DFT results

crystal  symmetry  case  theory  remark  result
HfO2  Pca21  Si on Hf's site next to interstitial O, charge +1, C1 symmetry  DFT-r2SCAN  -  bond length r(O–O) in the defect center 1.337 Å; interatomic distance d_Si–O from the defect Si, averaged over 3 adjacent O atoms 1.762 Å; total spin magnetic moment 1 Bohr magnetons
GaN(10-10), with one OH on each top Ga and one H on each top N, after adsorbing 6.1 HCl per nm²  -  0.99 nm² cell  rev-vdW-DF2//r2SCAN+rVV10  a rebuilt layer, which a real surface needn't reach  change in the vacuum level from the unmodified surface, with potentials aligned deep in the slab 1.10 eV
OH⁻-induced Ge–Ge cleavage of Ge(OH)F₂-GeH₃ in water (cluster model for Ge)  -  3 extra explicit H2O, [etchant] = 1 M, associative pathway  ωB97M-V/SMD//B3LYP-D4  this method missed its lab check  complexation free energy at 25 °C (reactant complex minus separated reactants) -4.5 kJ mol⁻¹; Gibbs energy change at 25 °C on going from the separated reactants to transition state 1 (Ge-O formation accompanied by 2 H transfers) 20.8 kJ mol⁻¹; G_rel of the 1st intermediate (adduct, T = 25 °C, referenced to separated reactants) -47.3 kJ mol⁻¹; ΔG(TS2, Ge–Ge cleavage) vs. separated reactants at 25 °C 80.4 kJ mol⁻¹; second-intermediate free energy referenced to the free reactants (bond broken, entering group bonded to the centre, 25 °C) 74.1 kJ mol⁻¹; Gibbs energy ΔG of transition state 3 (hydrogen transfer step) with respect to infinitely separated reactants at 25 °C 81.2 kJ mol⁻¹
individual Si atom on the (100) surface of W  -  -  transition-state theory on RPBE with r2SCAN+rVV10's prefactor  the same calculation in r2SCAN+rVV10 missed its lab check on barriers  k_hop per path along the easiest direction (T = 25 °C) 6.3e-20 s⁻¹; k_hop per path along the easiest direction (T = 100 °C) 1.8e-13 s⁻¹; k_hop per path along the easiest direction (T = 250 °C) 4.4e-06 s⁻¹; k_hop per path along the easiest direction (T = 400 °C) 0.054 s⁻¹
Al_2 cluster on the clean TiC(100) surface  -  lowest-energy isomer identified, without surface reaction  r2SCAN+rVV10  this method missed its lab check  energy gain per atom on clustering of isolated adatoms (positive if clustering is favorable) 0.25 eV; detachment energy of one atom to an isolated adatom 0.50 eV; excess energy per atom relative to the bulk metal 0.61 eV; per-atom atomisation energy of the adsorbed cluster into gas-phase atoms, leaving the clean slab 3.12 eV
hydrogenated amorphous silicon carbon nitride (SiCN:H) with 21 at.% H (model composition Si₄₆N₃₂C₂₆H₂₈)  -  reaction Si-H + HCl → Si-Cl + H2 of one molecule with one Si-H bond, at one 1.49 Å bond picked for a low transition state and for a low product, with the attacked Si bonded to 1 H, 2 N and 1 C, and the leaving H to 1 Si  PBE0-D3(BJ) on r2SCAN+rVV10 geometries  not checked against measurements; the glass is a bond-switching model; this glass's gap and easiest reactions may be those of defects  pre-reaction complex (PRC) formation energy from the free gas molecule and the empty glass host -0.31 eV
(011)-twinned MnP-type NiSi with Si replaced by Sn at the twin boundary  -  solute coverage 3.01 atoms/nm²  PBEsol + Landauer transport  the same calculation in r2SCAN missed its lab check on pure metals' clean boundaries; may not be converged  solute-induced increase in specific grain boundary resistance 0.21 fΩ m²; resistance-area product 1.99 fΩ m²; mean electron reflectance 53.2 %; Landauer–Büttiker conductance per unit area 0.2669 ×10¹⁵ S/m²
Si3N4 on Si(001)  -  N atom (bonded to 3 Si at 1.65 to 1.78 Å; 2.8 Å from the defect's centre; 3.7 Å into the amorphous Si3N4 from the other interface) at an N vacancy (charge +1; 4.3 Å into the amorphous Si3N4 from the interface) in a stack  r2SCAN ΔSCF on HSE06 geometries  atoms' shifts narrowly missed their lab check; one small model of the interface  N 1s core-level shift (CLS) referenced to the same atom in the defect-free cell 1.34 eV
an extra Rh atom in amorphous ZnSnO3  -  charge +3, Fermi level at mid-gap, mean over cells' lowest sites  HSE06 on r2SCAN geometries  not checked against measurements; a learned potential made the glass  solution energy (atomic Rh reference) -6.08 eV
fluorinated wurtzite ZnO(10-10), with 11.9 F per nm²  -  ligand transfer F* + SiCl2(CH3)2 → Cl* + SiFCl(CH3)2, which hands Cl to a top Zn atom (originally bonded to 4 F and 1 O), 1.34 nm² cell  RPBE//r2SCAN+rVV10  r2SCAN+rVV10 missed its lab check on barriers; a higher saddle may lie on the way; a more strongly bound state lies off this path; the surface is metastable, as it has a lower form  max_(i<j) (Ej − Ei) along the reaction path, including desorption 1.10 eV
the gas-phase ion-pair formation e⁻ + Mg(EtCp)(NH2) → Mg(NH2)⁺ + EtCp⁻ + e⁻  -  -  B2GP-PLYP-D3(BJ)//ωB97X-D3(BJ)  not checked against measurements  thermochemical reaction threshold ΔE(0 K) 8.90 eV
the reaction Al(C2H5)3F* + ZrF3* → Al(C2H5)2F* + Zr(C2H5)F3* on Al-terminated D023-ZrAl3(110)  -  -  optB88-vdW//rev-vdW-DF2  the same calculation in rev-vdW-DF2 missed its lab check; the path's real top is probably higher; only an estimate, as no saddle converged  activation energy Ea (reference: reactants adsorbed separately) 0.14 eV
2×1 Si(001) surface (clean except at the reaction site)  -  band of the bend of SiH bonded to three Si (4 modes per cell) at the reacting site before the step H* + H* → H2(g) (at the two atoms of one dimer (Si-H and Si-H)), 2.4 nm² per periodic cell  rev-vdW-DF2  not checked against measurements  per-cell infrared absorption intensity for light polarized normal to the surface 0.3 km/mol
clean monoclinic ZrO₂ (-111) surface  -  reaction GaMe3 → GaMe2* + Me* (dissociative adsorption), A_cell = 1.33 nm²  r2SCAN+rVV10  -  ZPE correction to the pre-reaction adsorption energy 0.02 eV; ΔZPE of reaction from the separated reactants to the product -0.01 eV
zincblende CdTe  -  substitutional Ta impurity at the Cd site, spin state with total moment 0 μB for defect charge +3 and 1 μB for defect charge +2  DFT-r2SCAN  such values missed their lab check  spectral width of the emission at T = 0 K (e⁻ capture, initial q = +3) 0.14 eV
(101) surface of α-cristobalite SiO₂ with 4.9 Q³ silanols/nm²  -  band of the rock of CH2 bonded to C and N (mixed with the rock of CH3 bonded to C; one mode per cell) at the reacting site before the step O-Hf(NEtMe)(OH)2* + H2O → O-Hf(OH)3* + HNEtMe (earlier: Hf(NEtMe)4 binds at O-H and loses NEtMe as HNEtMe, then H2O replaces the grafted group's NEtMe with OH, releasing HNEtMe (twice)), 1.6 nm² per periodic cell  DFT-PBEsol  not checked against measurements  per-cell infrared absorption intensity for light polarized normal to the surface 0.9 km/mol
non-crystalline In–Ga–Zn oxide with [In]:[Ga]:[Zn] = 1:3:6  -  Ga atom (neighbours O at 1.80, 1.84 and 1.91 Å; H at 1.60 Å; nearest metal Zn at 2.72 Å; 1.6 Å from the defect) at an O vacancy holding two H (charge 0; as two H on metals; the missing O was bonded to 2 Ga and 1 Zn; nearest metals Ga at 1.8 Å, Ga at 1.9 Å, Zn at 2.5 Å, Ga at 2.6 Å and Zn at 3.2 Å)  DFT-r2SCAN  such values missed their lab check; a learned potential made the glass  C_Q(⁷¹Ga) 15.4 MHz; electric-field-gradient (EFG) asymmetry η 0.81
surface reaction Al(C₂H₅)I* → AlI* + C₂H₅* on θ-phase CuAl₂(101) (Al/Cu termination)  -  -  rev-vdW-DF2  this method missed its lab check  forward barrier Ea,fwd, referenced to the adsorbed reactant 0.79 eV
isolated Mg adatom at the B-type step (triangular microfacet) on Pt(111)  -  -  RPBE  the same calculation in r2SCAN+rVV10 missed its lab check on metal adatoms; the program warned about an electronic state  adsorption energy at the step foot, relative to the free atom (negative = bound) -3.174 eV
Ru(0001)-(2×2) with 0.25 ML of O in hcp sites  -  Si atom (bonded to 4 I, and to O of the surface) of intact adsorbed SiI4, surface coverage 0.99 nm⁻²  PBEsol ΔSCF on r2SCAN+rVV10 geometries  not checked against measurements; at best metastable, as a reacted form is lower  XPS chemical shift of Si 2p3/2 vs. Si bonded to 4 I in SiI₄(g) (adsorbate-free surface work function added) -2.11 eV
hydroxylated α-Al₂O₃(0001) (5.1 terminal OH nm⁻², 5.1 bridging OH nm⁻²)  -  reaction O-H* + WF6 → O-WF5* + HF (first ligand exchange), A_cell = 1.37 nm²  HSE06-D3(BJ)//r2SCAN+rVV10  -  theoretical E_LUMO − E_HOMO of the thin slab before the step (surface states counted) 6.73 eV; slab HOMO energy vs. vacuum before reaction -8.36 eV; slab ε_LUMO referenced to the vacuum level (before reaction) -1.63 eV; theoretical band gap of the thin slab at the transition state (surface states included) 3.14 eV; theoretical thin-slab band gap including surface states after the reaction and removal of any gaseous product 3.83 eV; position of the slab's highest filled level on the vacuum scale following the reaction and release of any volatile product -8.67 eV
Ti on Si's site near the interface of pseudomorphic Si0.75Ge0.25 on Si(001)  -  2.1 Å deep in Si₀.₇₅Ge₀.₂₅, measured from interface 1, 4-fold coordinated by Si  TASK  one site in one model  Et − Ev (0/-1), Si₀.₇₅Ge₀.₂₅ 0.62 eV
Re  P6₃/mmc, #194  vacancy-mediated migration of Na, substitutional on the Re site, paired with V_Re  optB86b-vdW on r2SCAN geometries  the same calculation in r2SCAN missed its lab check on differences between solutes  activation energy of diffusion with equilibrium vacancies 4.51 eV; Q at fixed vacancy concentration 1.18 eV
Ta substituting for Si at the Σ5 (310)[001] symmetric tilt grain boundary in fluorite NiSi₂  -  optimal segregation site, A = 0.92 nm² per solute atom  DFT-r2SCAN  -  nearest Si neighbour distance from the Ta solute 2.48 Å; nearest Ni neighbour distance from the Ta solute 2.68 Å; Q_Bader(Ta solute) 1.10 e; Voronoi polyhedral volume of the Ta solute atom 13.5 Å^3